Simulation summary

Na5Ag2Tl5 (R-3m) was studied in r²SCAN, where its elastic shear modulus equals 9 GPa and its elastic modulus equals 24 GPa.
Within HSE, CdV2O6 (C2/m) is found to have an optical dielectric constant of 3.75, a wavenumber of the lowest optical phonon at the Γ point of 89 cm^-1 and a highest optical phonon frequency for q → 0 including the nonanalytic term of 1097 cm^-1.
Within r²SCAN, LaRu2C2 (Fddd) is found to have a K0 of 215 GPa.
Within r²SCAN, LaTi2O5 (Pmmn) is found to have an average volume per atom of 13.5 Å³ per atom.